Computed values

[r2SCAN meta-GGA] amorphous InGaZnO4 with a low mass density of 4.75 g cm⁻³, In atom (neighbours O at 2.08, 2.13 and 2.15 Å; H at 2.19 Å; nearest metal Zn at 3.00 Å; 1.81 Å from the defect) with the most spin in its sphere at an O vacancy holding one H (charge 0; as H on metal; the missing O was bonded to 1 In, 1 Ga and 1 Zn; nearest metals In at 1.8 Å, Zn at 2.0 Å, Ga at 2.3 Å, In at 3.7 Å and Zn at 4.1 Å) (remark: a learned potential made the glass; this form is never the stable one in HSE06): N_s↑ − N_s↓ in the atom's PAW sphere = 0.137 electrons, p-orbital spin population in the atom's PAW sphere = 0.067 electrons, atomic d spin population ρ_d within the PAW radius = 0.001 electrons